Simulation summary

At the DD-PBE0 on HSE06 geometries level, a pair made of the oxygen vacancy and a zirconium-for-lanthanum substitution in hexagonal lanthana (P-3m1) (charge -2, spin 3/2, on the O site with 4 La at a mean 2.39 Å, about C3v symmetry) shows a net spin on all the La atoms of 1.74 electrons, a net spin on all the O atoms of 0.93 electrons and a net spin on all the Zr atoms of 0.33 electrons.
At the RPBE//rev-vdW-DF2 level, the reaction TiCpCl3* + SiH3* → TiCpCl2* + SiH3Cl* on Si/Ti-terminated Ti5Si3(0001) (remark: this method puts whole depositions too far uphill; the program warned about an electronic state; an adsorbate's ring lies on the surface, and has nearly left its metal) shows a reaction energy (each species adsorbed separately) of -0.46 eV.
At the HSE06 ΔSCF on r²SCAN+rVV10 geometries level, a C atom (in C2H8N, which has no bond to the surface; bonded to 3 H and N; one of 2 alike) of reacted HNMe2 (turned into C2H8N (with H from the slab, with no bond to the surface)) on hydroxylated anatase TiO2(001) surface (4.7 terminal OH/nm²) (coverage 0.78 per nm²) (remark: not checked against measurements; the real surface's full reconstruction is left out; other products may be lower) shows a core-level C 1s binding-energy shift (relative to C bonded to 3 H and N in gaseous HNMe2) of 1.12 eV.
At the rev-vdW-DF2//r²SCAN+rVV10 level, the reaction H2Se(g) → SeH* + H* (dissociative adsorption) at the two atoms of one dimer (bare Ge and bare Ge) on bare Ge(001)-2×1 surface (2.56 nm² cell) (remark: r2SCAN+rVV10 missed its lab check on barriers) shows an activation barrier (from the adsorbed state) of 0.24 eV, a transition-state energy (relative to the separated reactants) of -0.50 eV and a reverse barrier of 1.08 eV.